Simulation summary

Formula & Symmetry & Method & Theoretical (BH)_max [kJ/m³] & Spin magnetization [T] \\
\hline
orthorhombic Co6Mn6Y & No. 71 & r²SCAN with spin–orbit coupling & 183 & 0.96 \\